Computed values

[PBEsol] β-Si3N4(0001) with surface densities of 6.0 nm⁻² for NH2 and 6.0 nm⁻² for NH, band of the Si-N stretch of NH2 bonded to Mo and Si (one mode per cell) at the reacting site after the step Mo(CO)6 → Mo(CO)5* + CO, 1.5 nm² cell (remark: the product may have lower forms): mean length of the stretching bonds = 1.778 Å
[ωB97X-D3(BJ)] gaseous WCl5(OSiMe3)⁺, doublet, cation of: pentachloro(trimethylsiloxo)tungsten (remark: the ion is at best metastable): shortest W-Cl distance (center to ligand) = 2.208 Å, longest W-Cl distance (center to ligand) = 2.478 Å, W-O distance = 1.742 Å, smallest Cl-W-Cl angle = 63 degrees, largest Cl-W-Cl angle = 168 degrees, smallest Cl-W-O angle = 94 degrees
[r²SCAN] ordered Hf0.5Zr0.5O2 in Pc, substitutional Pt on the Hf site, polar orthorhombic phase, Hf and Zr in alternate (001) planes, charge -4 (remark: such values missed their lab check, which had only other elements): initial-state Zr 3d binding-energy shift from the perfect crystal (one atom 3.0 Å from the defect's centre) = -0.92 eV, initial-state Zr 3d binding-energy shift from the perfect crystal (one atom 3.3 Å from the defect's centre) = -0.51 eV, initial-state Zr 3d binding-energy shift from the perfect crystal (one atom 3.9 Å from the defect's centre) = -0.63 eV
[HSE06 on r2SCAN geometries] amorphous ternary oxide containing indium and zinc in a mole ratio of 5 to 1, H atom (neighbours In at 1.75 Å (which has 4 O), In at 2.21 Å (4 O); nearest O at 2.79 and 2.85 Å) at an O vacancy holding one H (charge -1; as H on metal; the missing O was bonded to 4 In; nearest metals In at 1.9 Å, In at 2.0 Å, In at 2.3 Å, In at 2.9 Å and Zn at 3.7 Å) (remark: such values missed their lab check, which had only other elements; a learned potential made the glass; it may ionize in a larger cell; metals trap two of the electrons, and in HSE06 such forms are almost never as stable as charge +1): quadrupole coupling C_Q of ²H = 0.053 MHz, field-gradient asymmetry η = 0.31
[r2SCAN+rVV10] α-cristobalite SiO2(101) with 4.9 single silanols per nm², reaction O-Mg(C5H5)* + N2H4 → O-Mg(NHNH2)* + CpH (co-reactant's ligand exchange; following O-H* + MgCp2 → O-Mg(C5H5)* + CpH; the grafted Mg is bonded to one O and one OH of the surface), 1.63 nm² cell: Hirshfeld charge of the reacting N atom (at the transition state) = -0.21 e, Hirshfeld charge of the reacting H atom (at the transition state) = 0.05 e
[harmonic transition-state theory on r2SCAN+rVV10//rev-vdW-DF2] SiCl2N(C(CH3)(NCH3))(CH3)* + Cl* formation from SiCl3N(C(CH3)(NCH3))(CH3)* on (110)-oriented, Co/Si-terminated CoSi2 (remark: the same calculation in rev-vdW-DF2 missed its lab check on barriers; the saddle is mainly another motion than the bond's breaking): log10 of the backward rate constant in s⁻¹ (300 °C, per site at unit coverages) = -5.8, log10 of the reaction probability per collision from the gas (300 °C) = -3.2
[TASK] O dangling bond (backed by one Ge) near the interface of GeO2 on Ge(111), 5.3 Å into the amorphous GeO2 from interface 2 (remark: one site in one model; shallow levels aren't counted): stable charge across the gap of Ge = -1 e
[r2SCAN with a full core hole] amorphous InGaZnO4 of low density (5.24 g/cm³), O atom (neighbours Ga at 1.85 Å (which has 4 O), Ga at 1.99 Å (5 O), In at 2.23 Å (6 O), In at 2.47 Å (5 O); 3.33 Å from the defect) at an O vacancy (charge +2; the missing O was bonded to 2 Ga and 1 Zn; nearest metals Zn at 2.3 Å, Ga at 2.5 Å, Ga at 2.7 Å, In at 3.3 Å and Ga at 3.8 Å), 1 eV broadening, energy scale calibrated to ZnO's measured peak (remark: such values missed their lab check; a learned potential made the glass; includes a lasting rearrangement of the glass): onset of the O K-edge absorption (where the cross-section reaches 0.25 Mb) = 532.12 eV, centroid of the O K-edge absorption (over 528 to 548 eV) = 538.73 eV, peak energy of the O K-edge absorption (1st of 4 peaks) = 533.8 eV, peak energy of the O K-edge absorption (2nd of 4 peaks) = 537.5 eV, peak energy of the O K-edge absorption (3rd of 4 peaks) = 539.6 eV, peak energy of the O K-edge absorption (4th of 4 peaks) = 541.2 eV
[ωB97M-V/SMD//B3LYP-D4] aqueous reaction SiF3-N(SiH3)2 + HF2⁻ (Si–N scission, SiN_x cluster model), 2 further explicit waters, etchant at 1 mol/L, associative path (remark: this method missed its lab check): electronic energy of the third intermediate relative to the separated reactants (adduct) = -143.9 kJ/mol, electronic energy of the fourth transition state relative to the separated reactants (Si-N breaks) = -117.7 kJ/mol, electronic energy of the product complex relative to the separated reactants = -149.7 kJ/mol
[DD-PBE0 on HSE06 geometries] HfSiO4 in I41/amd, substitutional La on the Hf site adjacent to an O vacancy, charge -2, spin 1/2, about Cs symmetry, nucleus: La with 7 O at 2.32 to 2.62 Å, part of the defect, 3.41 Å from the atom with the most spin (remark: hardly checked against measurements for such a metal; the isotropic part lacks core polarization): isotropic ¹³⁹La hyperfine coupling a = -39.2 MHz, axial ¹³⁹La hyperfine coupling b (A∥ = a + 2b) = -9.96 MHz
[r²SCAN] indium arsenide InAs in F-43m, in tension along [211], other stresses relaxed: stiffness of the softest long-wavelength acoustic wave (at 17.5% tensile strain) = 6.0 GPa
[r2SCAN+rVV10] amorphous-phase As2Se3, one H2 molecule, at one cell's bottleneck, centred 1.52 Å from the nearest atom of the undisturbed glass, closest contact H to Se 2.63 Å (remark: not checked against measurements; a learned potential made the glass): barrier to permeation (highest point of the easiest path through the glass, relative to the free gas) = 0.29 eV, barrier to diffusion (highest point of the easiest path through the glass, relative to the lowest site) = 0.38 eV, zero-point correction to the barrier to permeation = 0.07 eV
[r²SCAN] amorphous ternary oxide containing gallium and zinc in a mole ratio of 1 to 1, Zn atom (bonded to 4 O and 1 H; to 4 O without the defect; 1.79 Å from the defect) at interstitial H (charge -1; as H on metal; nearest metals Zn at 1.6 Å, Zn at 1.8 Å, Ga at 2.8 Å, Zn at 2.9 Å and Zn at 2.9 Å) (remark: not checked against measurements; a learned potential made the glass; usually not the lowest form at this charge; without the cell's charged background, about 0.2 eV higher per unit of positive charge; with the core hole its sign may differ): initial-state Zn 1s binding-energy shift (relative to its element's mean in the defect-free film) = 0.03 eV, initial-state Zn 1s binding-energy shift (relative to the same atom without the defect) = -0.14 eV
[rev-vdW-DF2] Rh(cod)Cp adsorbed on Rh(211) precovered with 7.9 O per nm², 1.78 nm² cell, cod: 1,5-cyclooctadiene (remark: this method missed its lab check on clean surfaces): formation energy (against Rh(cod)Cp(g)) = -1.06 eV, change in adsorption energy from the clean surface (positive if weaker) = 2.10 eV
[r²SCAN] amorphous Ga-Zn oxide (Ga:Zn = 1:5), H atom (neighbours Ga at 1.74 Å (which has 3 O), Ga at 1.74 Å (3 O); nearest O at 2.64 and 2.65 Å) at an O vacancy holding one H (charge +1; as H on metal; the missing O was bonded to 2 Ga and 1 Zn; nearest metals Ga at 1.9 Å, Ga at 2.0 Å, Zn at 2.6 Å, Zn at 3.0 Å and Zn at 3.4 Å) (remark: such values missed their lab check, which had only other elements; a learned potential made the glass): quadrupole coupling C_Q of ²H = 0.058 MHz, field-gradient asymmetry η = 0.45
[ωB97M-V/SMD//B3LYP-D4] Si-C bond-breaking step in wet etching of low-k OSG (modeled by the Si(OSiH3)2(OH)-CH3 cluster) by HF plus H3O⁺ in water, 3 further explicit waters, etchant at 1 mol/L, its parts already together, associative path (remark: this method missed its lab check; the change with temperature is unreliable): Gibbs energy barrier at 80 °C (largest rise from the reactants or any minimum reached first) = 175.3 kJ/mol, log10 of the Eyring rate per bond in s⁻¹ (80 °C, 1 mol/L of preassociated etchant) = -13.1
[r2SCAN-D4/SMD//B3LYP-D4] the aqueous cleavage of the Sc-N bond of Sc(OH)F(H2O)-NHSc(OH)2(H2O) (a cluster model of ScN) by HF with H3O⁺, 3 further explicit waters, etchant at 1 mol/L, its parts already together, a path on which the metal first binds the new group (remark: this method missed its lab check; the metal has fewer neighbors than in many solids, so may react far more easily than its film; the metal may hold too few waters; ωB97M-V's barriers on metals are below measured ones; forms with a further bridge, which can be much lower, were left out): Gibbs energy barrier at 25 °C (largest rise from the reactants or any minimum reached first) = 43.0 kJ/mol, log10 of the Eyring rate per bond in s⁻¹ (25 °C, 1 mol/L of preassociated etchant) = 5.3
[HISS + one-dimensional multiphonon theory with HSE06 coupling] baddeleyite-type HfO2, substitutional Ti on the Hf site adjacent to a H interstitial, net spin 0 μB at charge +1 and 1 μB at charge 0, in a metastable form at charge +1 (remark: other routes probably dominate; such values missed their lab check badly, and real capture can be far faster): direct multiphonon capture cross-section at 300 K (electron capture at charge +1) = 2.7e-20 cm²
[r2SCAN with a full core hole] amorphous oxide with a metal composition of In:Ga:Zn = 3:2:1, O atom (of those within 4 Å) whose 1s level changes most at an O vacancy (charge +2) (remark: such values missed their lab check; a learned potential made the glass; some sites aren't minima in HSE06; some sites include a lasting rearrangement of the glass): centroid of the O K-edge absorption (over 528 to 548 eV, with 1 eV broadening, calibrated to ZnO's measured peak, mean over 36 sites) = 538.42 eV, centroid of the O K-edge absorption (over 528 to 548 eV, with 1 eV broadening, calibrated to ZnO's measured peak, lowest of 36 sites) = 538.09 eV, centroid of the O K-edge absorption (over 528 to 548 eV, with 1 eV broadening, calibrated to ZnO's measured peak, highest of 36 sites) = 538.84 eV, scatter (1σ) of the centroid of the O K-edge absorption (over 36 sites) = 0.22 eV, centroid of the O K-edge absorption (over 528 to 548 eV, with 1 eV broadening, calibrated to ZnO's measured peak, mean over the 4 sites where it's bonded to 2 In and 1 Ga) = 538.34 eV, centroid of the O K-edge absorption (over 528 to 548 eV, with 1 eV broadening, calibrated to ZnO's measured peak, mean over the 5 sites where it's bonded to 2 In, 1 Ga and 1 Zn) = 538.40 eV
[r²SCAN] Σ5 (310)[001] symmetric tilt coincidence-site-lattice boundary in CsCl-type RuAl with Sn occupying the Ru site, one solute atom per 0.84 nm² (remark: not checked against measurements): segregation energy from a substitutional site in bulk RuAl (negative if bound) (most stable site) = -0.87 eV
[RPBE on rescaled rev-vdW-DF2 geometries] one Nb atom filling a monovacancy 4.6 Å beneath the W(100) surface (remark: the same calculation in rev-vdW-DF2 missed its lab check on pure metals): substitution energy (Nb taken from solid Nb, W returned to solid W) = -0.18 eV
[r2SCAN+rVV10 on rescaled r2SCAN geometries] Nb4N3 in I4/mmm, interstitial O, another low site, O next to 6 Nb, 2.07 Å from the nearest ideal Nb site (remark: not checked against measurements; the lowest interstitial has a host atom off its site, which may take a high barrier to reach): relative energy (above r2SCAN's most stable site, which has O next to 6 Nb, host N displaced off the lattice sites; without zero-point energy) = 0.18 eV
[r²SCAN] wurtzite GaN in P63mc, Mn on Ga's site next to S on N's site, charge +1, Cs symmetry, local vibrational mode: the 2nd highest of 3, in a phonon gap (remark: its lab check passed, but had no case like this): harmonic wavenumber = 399 cm-1, harmonic wavenumber (³⁴S in place of ³²S at the defect's S) = 390 cm-1
[ωB97M-V/C-PCM//B3LYP-D4] Si–Si bond-breaking reaction of OH⁻ with SiH3-SiH3, a cluster model for silicon, in water, 6 further explicit waters, etchant at 1 mol/L, associative path (remark: this method missed its lab check): Gibbs energy of the reactant complex relative to the separated reactants (25 °C) = 34.2 kJ/mol, Gibbs energy of the first transition state relative to the separated reactants (Si-O forms and H transfer, 25 °C) = 46.8 kJ/mol, Gibbs energy of the first intermediate relative to the separated reactants (adduct, 25 °C) = 40.3 kJ/mol, Gibbs energy of the second transition state relative to the separated reactants (Si-Si breaks, 25 °C) = 43.2 kJ/mol, Gibbs energy of the second intermediate relative to the separated reactants (with the bond broken and a new group on the center, 25 °C) = 24.9 kJ/mol, Gibbs energy of the third transition state relative to the separated reactants (H transfer, 25 °C) = 26.2 kJ/mol
[r²SCAN] amorphous oxide with a metal composition of In:Ga:Zn = 2:1:3, O atom (bonded to 2 In and 2 Zn; 3.09 Å from the defect) at an O vacancy holding two H (charge +2; as one H on metal and a hydroxyl; the missing O was bonded to 3 In and 1 Zn; nearest metals In at 2.1 Å, In at 2.1 Å, Zn at 2.5 Å, In at 2.6 Å and Zn at 3.2 Å) (remark: not checked against measurements; a learned potential made the glass; without the cell's charged background, about 0.2 eV higher per unit of positive charge; with the core hole its sign may differ): initial-state O 1s binding-energy shift (relative to its element's mean in the defect-free film) = -0.30 eV, initial-state O 1s binding-energy shift (relative to the same atom without the defect) = 0.06 eV
[r2SCAN ΔSCF] monoclinic ZrO2, substitutional Ca on the Zr site adjacent to substitutional F on the O site, charge -1, on the O site with 3 Zr at 2.05 to 2.16 Å, atom: F with 2 Zr at 2.11 to 2.24 Å, 1 Ca at 2.24 Å and 2 O at 2.50 to 2.63 Å, part of the defect (remark: such values missed their lab check, which had only other elements): core-level F 1s binding-energy shift (relative to F on O's site at charge +1) = -0.72 eV, initial-state part of the F 1s shift (relative to F on O's site at charge +1) = -0.80 eV, final-state (screening) part of the F 1s shift (relative to F on O's site at charge +1) = 0.08 eV
[PBEsol ΔSCF on r2SCAN+rVV10 geometries] hydroxylated wurtzite ZnO(0001), with 5.6 bridging OH per nm², In atom (in C6H15InN; bonded to 2 C, and to 2 O of the surface) of the adsorbed product of the step O-H* + InMe2(dmp) → O-InMe(dmp)* + CH4 (dmp = 3-dimethylaminopropyl), coverage 0.92 per nm² (remark: not checked against measurements; the slab has an unscreened polarization field; the product may have lower forms): core-level In 3d5/2 binding-energy shift (relative to In bonded to 3 C and N in gaseous InMe2(dmp)) = -1.81 eV
[harmonic transition-state theory on r2SCAN+rVV10//rev-vdW-DF2] N2O(a) → N2(a) + O(a) on Ir(111) precovered with 1.9 hexafluoroacetylacetonato ligands/nm², 1.61 nm² cell, hfac: hexafluoroacetylacetonate (remark: the same calculation in rev-vdW-DF2 missed its lab check on clean surfaces' barriers): log10 of the forward rate constant in s⁻¹ (200 °C) = 11.6, log10 of the forward rate constant in s⁻¹ (300 °C) = 11.9, log10 of the forward rate constant in s⁻¹ (400 °C) = 12.2, log10 of the backward rate constant in s⁻¹ (300 °C, per site at unit coverages) = -7.7, log10 of the reaction probability per collision from the gas (300 °C, if the layer doesn't block it) = 0.0
[optB88-vdW//rev-vdW-DF2] the reaction Co(iPr-dad)2* → Co(iPr-dad)* + iPr-dad* on Co/Si-terminated CoSi(100) precovered with 5.1 Cl per nm², 1.56 nm² cell, iPr-dad: 1,4-diisopropyl-1,4-diazabutadiene (remark: the same calculation in rev-vdW-DF2 missed its lab check on clean surfaces' barriers; the barrier may be far too high, as the path may not begin at the reactant's lowest pose; the surface itself rearranges; the layer rearranges into a higher form than its reference, and a lower one may exist; a lower path may have been missed; DFT didn't follow the whole path): activation barrier from the adsorbed reactant = 2.31 eV, energy of the transition state relative to the gas-phase reactant = 0.04 eV
[DD-PBE0] interstitial H in amorphous In-Sn oxide (In:Sn = 5:1), mean over sites (remark: a learned potential made the glass; not checked against measurements; some of its traps are shallow in r2SCAN, and may ionise in a larger cell): energy as a hydroxyl beside two trapped electrons less that as a hydride (charge -1) = -0.58 eV
[HSE06 ΔSCF on r2SCAN+rVV10 geometries] bare zinc-blende ZnS(110), Cl atom (bonded to Hf, and to Zn of the surface; one of 2 alike) of intact adsorbed HfCl4, coverage 0.82 per nm² (remark: not checked against measurements): core-level Cl 2p3/2 binding-energy shift (relative to Cl bonded to Hf in gaseous HfCl4) = -1.80 eV
[r2SCAN+rVV10] O2 on the fluorinated (111) surface of bixbyite Y2O3 carrying 9.3 F atoms per nm², coverage 0.52 per nm², intact (remark: one of several forms of this termination): deformation energy of the surface = 0.01 eV, deformation energy of the adsorbate = 0.00 eV, interaction energy of the deformed adsorbate and surface = -0.21 eV, nonlocal dispersion term of the adsorption energy = -0.09 eV, zero-point energy change on adsorption = 0.02 eV, highest harmonic wavenumber of the adsorbate = 1620 cm-1